DFT (r2SCAN) run on N14O6Si17 (001) surface (space group P21) finished: ionization potential = 5.55 eV
DFT (r2SCAN) run on BaMg2Al2N4 (space group P4/m), (110) surface finished: ionization potential = 2.19 eV
DFT (r2SCAN) run on B3NNa (0001) surface (space group P-3m1) finished: ionization potential = 1.15 eV
DFT (r2SCAN) run on N7Si4Ta (110) surface (space group F-43m) finished: ionization potential = 6.83 eV
DFT (r2SCAN) run on Cu2NaO4 (10-1) surface (space group P2/c) finished: ionization potential = 5.94 eV
DFT (r2SCAN) run on strontium orthoborate (0001) surface (space group R-3c) finished: ionization potential = 4.74 eV
r²SCAN+rVV10 run on Bi2Sr9Te6 (0001) surface (space group P-3m1) finished: ionization potential = 2.19 eV
DFT (r2SCAN) run on samarium nitride (100) surface (space group Fm-3m) (remark: 4f levels left out) finished: ionization potential = 3.18 eV
r²SCAN+U+rVV10 run on C2CaNiO6 (10-14) surface (space group R-3) finished: ionization potential = 6.29 eV
DFT (r2SCAN) run on Cu2SiS3 (space group Cmc21), (010) surface finished: ionization potential = 4.45 eV
r²SCAN+rVV10 run on Ga2O5S2SrY2 (001) surface (space group I4/mmm) finished: ionization potential = 6.93 eV
r²SCAN+rVV10 run on SiS2 (space group P42/nmc), (001) surface finished: ionization potential = 5.88 eV
r²SCAN+rVV10 run on AsPSe3 (010) surface (space group P21/c) finished: ionization potential = 5.62 eV
r²SCAN+rVV10 run on CsPa3O2N4 (space group P4/mmm), (001) surface finished: ionization potential = 2.75 eV
r²SCAN+rVV10 run on O2TlY (0001) surface (space group R-3m) finished: ionization potential = 5.21 eV
DFT (r2SCAN) run on P4Si2W (0001) surface (space group R3m) finished: ionization potential = 5.38 eV
DFT (r2SCAN) run on MgCdTa4O12 (space group Cmmm), (010) surface finished: ionization potential = 7.78 eV
DFT (r2SCAN) run on CeSiO4 (space group I41/amd), (100) surface finished: ionization potential = 7.34 eV
r²SCAN+rVV10 run on Br6Ca2Sn (0001) surface (space group R-3m) finished: ionization potential = 6.55 eV
DFT (r2SCAN) run on MgS4Sb2 (001) surface (space group Pnma) finished: ionization potential = 6.17 eV
DFT (r2SCAN) run on HfI18Mg3Sn4 (001) surface (space group C2) finished: ionization potential = 5.90 eV
r²SCAN+rVV10 run on Ba3Bi2N2Sr3 (10-10) surface (space group P63/mmc) finished: ionization potential = 3.09 eV
r²SCAN+U+rVV10 run on PbCu2O4 (space group I41/a), (211) surface finished: ionization potential = 5.84 eV
r²SCAN+rVV10 run on Bi2Mg5Te2 (110) surface (space group I-42d) finished: ionization potential = 5.03 eV
r²SCAN+rVV10 run on K2ZrSnTe4 (space group P2/c), (10-1) surface finished: ionization potential = 3.99 eV
DFT (r2SCAN) run on AlS3Y (121) surface (space group Pnma) finished: ionization potential = 6.21 eV
DFT (r2SCAN) run on barium sulfate (210) surface (space group Pnma) finished: ionization potential = 7.14 eV
DFT (r2SCAN) run on CsGaTe2 (010) surface (space group C2/c) finished: ionization potential = 4.51 eV
DFT (r2SCAN) run on CaHfN2 (10-14) surface (space group R-3m) finished: ionization potential = 3.41 eV
DFT (r2SCAN) run on CuS2Sc (101) surface (space group C2/m) finished: ionization potential = 4.94 eV
r²SCAN+rVV10 run on Ba2O3SbSc (100) surface (space group P4/nmm) finished: ionization potential = 2.39 eV
DFT (r2SCAN) run on SrCa3O4 (space group Cmmm), (021) surface finished: ionization potential = 4.02 eV